Computed values

magnesium oxide, (B$_\text{Mg}$ + Ga$_\text{Mg}$) complex, most stable configuration of each charge state | HSE06 (remark: not checked against measurements) | change in defect formation energy at -1.5% volumetric strain under hydrostatic deformation, charge state 0: 220 meV | change in defect formation energy at +1.5% volumetric strain under hydrostatic deformation, charge state 0: -221 meV | formation energy relative to the unstrained crystal at -2% biaxial strain in the (001) plane, most stable orientation, defect charge 0: 227 meV | formation energy relative to the unstrained crystal at +2% biaxial strain in the (001) plane, most stable orientation, defect charge 0: -504 meV | strain-induced shift in formation energy for the lowest-energy defect orientation, uniaxial stress along [110], -1% strain, q = 0: -37 meV | strain-induced shift in formation energy for the lowest-energy defect orientation, uniaxial stress along [110], +1% strain, q = 0: -145 meV
wurtzite beryllium oxide (P6$_{3}$mc), (B$_\text{Be}$ + H$_\text{i}$) complex, most stable configuration of each charge state | HSE06 (remark: not checked against measurements) | change in defect formation energy at -1.5% volumetric strain under hydrostatic deformation, charge state 0: 90 meV | change in defect formation energy at +1.5% volumetric strain under hydrostatic deformation, charge state 0: -89 meV | strain-induced shift in formation energy under -2% in-plane biaxial strain on (001), charge state q = 0: 201 meV | strain-induced shift in formation energy under +2% in-plane biaxial strain on (001), charge state q = 0: -231 meV | strain-induced shift in formation energy for the lowest-energy defect orientation, uniaxial stress along [100], -1% strain, q = 0: -6 meV | strain-induced shift in formation energy for the lowest-energy defect orientation, uniaxial stress along [100], +1% strain, q = 0: -65 meV
germanium, (S$_\text{Ge}$ + V$_\text{Ge}$) complex, most stable configuration of each charge state | HSE06 | ΔE$_{form}$ at ε$_{vol}$ = -1.5% (hydrostatic), q = +1, E$_{F}$ at VBM: -112 meV | ΔE$_{form}$ at ε$_{vol}$ = +1.5% (hydrostatic), q = +1, E$_{F}$ at VBM: 89 meV | change in defect formation energy at -2% biaxial strain in the (001) plane, most favorable orientation, charge state +1, Fermi level at the VBM: -304 meV | formation enthalpy change of the defect in charge state +1 with uniaxial loading along [110] to -1% strain, preferred orientation, Fermi energy at the valence-band edge: -115 meV | formation enthalpy change of the defect in charge state +1 with uniaxial loading along [110] to +1% strain, preferred orientation, Fermi energy at the valence-band edge: 15 meV
zinc oxide, Ag$_\text{Zn}$ defect, most stable configuration of each charge state | HSE06 (remark: not checked against measurements) | ΔE$_{form}$ at ε$_{vol}$ = -1.5% (hydrostatic), q = +1, E$_{F}$ at VBM: 111 meV | ΔE$_{form}$ at ε$_{vol}$ = +1.5% (hydrostatic), q = +1, E$_{F}$ at VBM: -110 meV | formation energy at -2% (001) biaxial strain relative to the unstrained crystal, charge state +1, Fermi level at the valence band maximum: 248 meV | formation energy at +2% (001) biaxial strain relative to the unstrained crystal, charge state +1, Fermi level at the valence band maximum: -272 meV | formation enthalpy change of the defect in charge state +1 with uniaxial loading along [100] to -1% strain, preferred orientation, Fermi energy at the valence-band edge: 32 meV | formation enthalpy change of the defect in charge state +1 with uniaxial loading along [100] to +1% strain, preferred orientation, Fermi energy at the valence-band edge: -55 meV
m-hafnium oxide, (Si$_\text{Hf}$ + W$_\text{Hf}$) complex, most stable configuration of each charge state | HSE06 (remark: the supercell may bias an open shell's anisotropy; not checked against measurements) | change in defect formation energy at -1.5% volumetric strain under hydrostatic deformation, charge state 0: -72 meV | change in defect formation energy at +1.5% volumetric strain under hydrostatic deformation, charge state 0: 68 meV | strain-induced shift in formation energy under +2% in-plane biaxial strain on (001), charge state q = 0: 71 meV | ΔE^f (q = 0, σ ∥ [100], ε = -1%): 5 meV | ΔE^f (q = 0, σ ∥ [100], ε = +1%): -16 meV
indium phosphide, Pd$_\text{In}$ defect, most stable configuration of each charge state | HSE06 (remark: the spin is unsure) | change in defect formation energy at -1.5% volumetric strain under hydrostatic deformation, charge state 0: -80 meV | change in defect formation energy at +1.5% volumetric strain under hydrostatic deformation, charge state 0: 76 meV | formation energy relative to the unstrained crystal at -2% biaxial strain in the (001) plane, most stable orientation, defect charge 0: -105 meV | formation energy relative to the unstrained crystal at +2% biaxial strain in the (001) plane, most stable orientation, defect charge 0: 89 meV | strain-induced shift in formation energy for the lowest-energy defect orientation, uniaxial stress along [110], -1% strain, q = 0: -25 meV | strain-induced shift in formation energy for the lowest-energy defect orientation, uniaxial stress along [110], +1% strain, q = 0: 23 meV
zinc-blende GaP (F-43m), Cd on Ga's site next to Zn on Ga's site, in its lowest form at each charge | HSE06 (remark: not checked against measurements) | ΔE$_{form}$ at ε$_{vol}$ = -1.5% (hydrostatic), q = -1, E$_{F}$ at VBM: 72 meV | ΔE$_{form}$ at ε$_{vol}$ = +1.5% (hydrostatic), q = -1, E$_{F}$ at VBM: -72 meV | change in defect formation energy at -2% biaxial strain in the (001) plane, most favorable orientation, charge state -1, Fermi level at the VBM: -72 meV | change in defect formation energy at +2% biaxial strain in the (001) plane, most favorable orientation, charge state -1, Fermi level at the VBM: -309 meV | formation enthalpy change of the defect in charge state -1 with uniaxial loading along [110] to -1% strain, preferred orientation, Fermi energy at the valence-band edge: -94 meV | formation enthalpy change of the defect in charge state -1 with uniaxial loading along [110] to +1% strain, preferred orientation, Fermi energy at the valence-band edge: -81 meV
β-gallium oxide (C2/m), (Be$_\text{Ga}$ + Ge$_\text{Ga}$) complex, most stable configuration of each charge state | HSE06 (remark: the supercell may bias an open shell's anisotropy; not checked against measurements) | ΔE$_{form}$ at ε$_{vol}$ = -1.5% (hydrostatic), q = +1, E$_{F}$ at VBM: -133 meV | ΔE$_{form}$ at ε$_{vol}$ = +1.5% (hydrostatic), q = +1, E$_{F}$ at VBM: 124 meV | formation energy at -2% (001) biaxial strain relative to the unstrained crystal, charge state +1, Fermi level at the valence band maximum: -301 meV | formation energy at +2% (001) biaxial strain relative to the unstrained crystal, charge state +1, Fermi level at the valence band maximum: 371 meV | formation energy relative to the unstrained crystal at -1% strain under [100] uniaxial stress, charge +1, Fermi energy at the valence band edge: -23 meV | formation energy relative to the unstrained crystal at +1% strain under [100] uniaxial stress, charge +1, Fermi energy at the valence band edge: 23 meV
gallium arsenide, Ag$_\text{Ga}$ defect, most stable configuration of each charge state | HSE06 | ΔE$_{form}$ at ε$_{vol}$ = -1.5% (hydrostatic), q = -1, E$_{F}$ at VBM: 40 meV | ΔE$_{form}$ at ε$_{vol}$ = +1.5% (hydrostatic), q = -1, E$_{F}$ at VBM: -41 meV | change in defect formation energy at -2% biaxial strain in the (001) plane, most favorable orientation, charge state -1, Fermi level at the VBM: -101 meV | change in defect formation energy at +2% biaxial strain in the (001) plane, most favorable orientation, charge state -1, Fermi level at the VBM: -311 meV | formation enthalpy change of the defect in charge state -1 with uniaxial loading along [110] to -1% strain, preferred orientation, Fermi energy at the valence-band edge: -96 meV | formation enthalpy change of the defect in charge state -1 with uniaxial loading along [110] to +1% strain, preferred orientation, Fermi energy at the valence-band edge: -74 meV
rhombohedral perovskite lanthanum aluminate, Ca$_\text{La}$ defect, most stable configuration of each charge state | HSE06 (remark: rough, as the host's stress is far from linear; the supercell may bias an open shell's anisotropy; not checked against measurements) | change in defect formation energy at -1.5% volumetric strain under hydrostatic deformation, charge state 0: -35 meV | change in defect formation energy at +1.5% volumetric strain under hydrostatic deformation, charge state 0: 30 meV | strain-induced shift in formation energy under +2% in-plane biaxial strain on (001), charge state q = 0: -6 meV | strain-induced shift in formation energy for the lowest-energy defect orientation, uniaxial stress along [100], -1% strain, q = 0: -8 meV | strain-induced shift in formation energy for the lowest-energy defect orientation, uniaxial stress along [100], +1% strain, q = 0: -13 meV
C-type yttrium oxide, (F$_\text{O}$ + Hf$_\text{Y}$) complex, most stable configuration of each charge state | HSE06 (remark: not checked against measurements) | change in defect formation energy at -1.5% volumetric strain under hydrostatic deformation, charge state 0: -33 meV | change in defect formation energy at +1.5% volumetric strain under hydrostatic deformation, charge state 0: 30 meV | formation energy relative to the unstrained crystal at -2% biaxial strain in the (001) plane, most stable orientation, defect charge 0: -54 meV | formation energy relative to the unstrained crystal at +2% biaxial strain in the (001) plane, most stable orientation, defect charge 0: 7 meV | strain-induced shift in formation energy for the lowest-energy defect orientation, uniaxial stress along [110], -1% strain, q = 0: -32 meV | strain-induced shift in formation energy for the lowest-energy defect orientation, uniaxial stress along [110], +1% strain, q = 0: -7 meV
low quartz (silica), (F$_\text{O}$ + Ge$_\text{Si}$) complex, most stable configuration of each charge state | HSE06 (remark: not checked against measurements) | ΔE$_{form}$ at ε$_{vol}$ = -1.5% (hydrostatic), q = +1, E$_{F}$ at VBM: -5 meV | ΔE$_{form}$ at ε$_{vol}$ = +1.5% (hydrostatic), q = +1, E$_{F}$ at VBM: 10 meV | formation energy at -2% (001) biaxial strain relative to the unstrained crystal, charge state +1, Fermi level at the valence band maximum: -25 meV | formation energy at +2% (001) biaxial strain relative to the unstrained crystal, charge state +1, Fermi level at the valence band maximum: 44 meV | formation enthalpy change of the defect in charge state +1 with uniaxial loading along [100] to -1% strain, preferred orientation, Fermi energy at the valence-band edge: -15 meV | formation enthalpy change of the defect in charge state +1 with uniaxial loading along [100] to +1% strain, preferred orientation, Fermi energy at the valence-band edge: 10 meV